| Compound | Theory | Remark | Result |
|---|---|---|---|
| 2L-SrHI | r2SCAN+rVV10 | this method failed a lab check: normal stiffness | normal stiffness K_n 23.6 GPa/nm |
| 2L-CrAgP₂S₆ | r2SCAN+rVV10 | - | normal stiffness K_n 47.4 GPa/nm; tangential stiffness 11.9 GPa/nm; interlayer gap between outermost atomic planes 2.844 Å |
| 2L-YI₃ | r2SCAN+rVV10 | this method failed a lab check: normal stiffness | normal stiffness K_n 31.8 GPa/nm |
| 2L-TiTeS | r2SCAN+rVV10 | - | normal stiffness K_n 58.4 GPa/nm; tangential stiffness 17.0 GPa/nm; interlayer gap between outermost atomic planes 3.246 Å |